1. CuAlO(AsO<sub>4</sub>) in P2<sub>1</sub>/c, #14, (10-2) facet, terminated by O over O, from the bulk band edges: DFT (r2SCAN) E<sub>vac</sub> − E<sub>VBM</sub> 7.27 eV
2. NbCl<sub>4</sub> (100) in C2/m, #12, terminated by Cl over Cl and 2 Cl, from the bulk band edges: r2SCAN+rVV10 E<sub>vac</sub> − E<sub>VBM</sub> 6.60 eV
3. BaCa(BO<sub>3</sub>)F (010) in Cm, #8, terminated by O over CaF, from the bulk band edges: DFT (r2SCAN) E<sub>vac</sub> − E<sub>VBM</sub> 5.81 eV
4. half-Heusler DyPtSb (110), terminated by DyPtSb over DyPtSb, from the bulk band edges: DFT (r2SCAN) (remark: 4f levels left out) E<sub>vac</sub> − E<sub>VBM</sub> 3.76 eV